First-principles data

thermal ALD of Rh on Rh(111) from Rh(C2H4)2Cp, then O2 (doses: 10 Pa for 2 s then 100 Pa for 10 s, with 5 s purges) was studied in a mean-field microkinetic model on r2SCAN+rVV10//rev-vdW-DF2 (worse than guessing on published processes) (remark: this model missed its lab check; the model has no sink for the precursor's carbon, so any that stays limits growth; the slab's lower magnetic state isn't used; self-limited growth, with solid C favoured), where its net growth per cycle (GPC) of Rh at 200 °C equals 2.2 atoms/nm².